Calculated properties

Task: estimate the SevenNet-0 (machine-learned potential) result for YGaN2 (R-3m).
Answer: formation energy from the elements -0.82 eV/atom